{"compound": "MoZrN2", "space_group": "P-6m2", "method": "DFT-HSE06", "density of states within about 0.2 eV of the Fermi energy [states/eV per atom]": 0.304}
{"compound": "Ti₃MoCo₂Si₃", "space_group": "Amm2", "system": "+2% biaxial strain in the (001) plane", "method": "r²SCAN+rVV10", "density of states within about 0.2 eV of the Fermi energy [states/eV per atom]": 0.582}
{"compound": "Y₂FeC₂", "space_group": "C2/m", "system": "+3% biaxial strain in the (001) plane, other dimensions held", "method": "DFT-PBEsol", "density of states within about 0.2 eV of the Fermi energy [states/eV per atom]": 0.610, "spin polarization around the Fermi energy [%]": 8.91, "max. atomic spin moment ms [Bohr magnetons]": 0.736, "E_strained − E_unstrained [meV/atom]": 23.11, "mean in-plane normal stress in the tension-positive convention [GPa]": 7.885}
{"compound": "RuCo₂NiAl₄", "space_group": "P4/mmm", "system": "+1.2% biaxial strain in the (100) plane", "method": "DFT-HSE06", "density of states within about 0.2 eV of the Fermi energy [states/eV per atom]": 0.218, "spin polarization around the Fermi energy [%]": 10.56, "max. atomic spin moment ms [Bohr magnetons]": 1.297}
{"compound": "Rh3Pb2S2", "space_group": "R-3m", "method": "optB88-vdW", "density of states within about 0.2 eV of the Fermi energy [states/eV per atom]": 0.519}
{"compound": "Ti₄Pd₂Si₃Ge", "space_group": "Amm2", "method": "WC", "density of states within about 0.2 eV of the Fermi energy [states/eV per atom]": 0.549}
{"compound": "ZnSnH6", "space_group": "R-3", "method": "DFT-HSE06", "density of states within about 0.2 eV of the Fermi energy [states/eV per atom]": 0.083}
{"compound": "Pt₂Cu₃Al₅", "space_group": "P4/mmm", "system": "+3.6% uniaxial strain along [110]", "method": "DFT-HSE06", "density of states within about 0.2 eV of the Fermi energy [states/eV per atom]": 0.208}